First-principles data

YSc2InN4 (space group #119), ε_biax = -0.8% in the (001) plane by DFT-HSE06 => theoretical minimum direct band gap 1.842 eV
Zr3S4Se2 (space group #12) by r2SCAN+D3(BJ) => mean atomic volume 23.8 Å³ per atom
TiMoS4 (space group #160), -1.6% uniaxial strain parallel to [1-100] by DFT (LDA) => DOS within ~0.2 eV of EF 0.280 states/eV per atom, E_strain 2.439 meV atom⁻¹, uniaxial stress (tension positive) -3.027 GPa
LiAlSn2O6 (space group #146) by DFT-HSE06 => theoretical energy gap 4.27 eV
CaBi (space group #194), ε_biax = +0.8% in the (0001) plane by PET-OMat-S (machine-learned potential) => lowest zone-center optical phonon frequency (negative if imaginary) 55.03 1/cm
In3BN4 (space group #215), external pressure of 3 GPa by DFT (LDA) => mean atomic volume 11.9 Å³ per atom
GaAl4AsSb4 (space group R3m), +3% biaxial strain in the (0001) plane, other dimensions held by DFT-HSE06 => E_strain 20.99 meV atom⁻¹, average in-plane normal stress (+ tensile, − compressive) 3.733 GPa
Ba4N2FCl (space group #166) by DFT-PBEsol => incompressibility 49 GPa
IrGa2 (space group #225) by DFT-r2SCAN (remark: without LO-TO splitting) => highest optical phonon frequency at Γ 187 1/cm
Zr2ReRh (space group #123) by DFT-r2SCAN => ΔHf -0.66 eV atom⁻¹
Cu2MgSiS2Te2 (space group #42) by DFT-PBEsol => harmonic average of the effective mass of holes over crystal directions 0.433 m_e, G_VRH 23.53 GPa, modulus of elasticity (Hill average) 62.78 GPa, largest normal-mode wavenumber at the simulation cell's Brillouin-zone center 430.8 1/cm, Poisson's ratio (Voigt–Reuss–Hill average) 0.334, vL (polycrystal) 4.504 km s⁻¹
Ag2LiSbTe4 (space group #121) by DFT-r2SCAN => lowest zone-center optical phonon frequency (negative if imaginary) 20.44 1/cm